DFT results

At the DFT-PBEsol level, RuMoIr2Si8 (P2/m, no. 10) (remark: doubtful: the cell and its end members may not have kept one structure) shows an alloy formation enthalpy from the Cmmm parent compounds RuMo3Si8 and RuIr3Si8 of 83.90 meV/atom.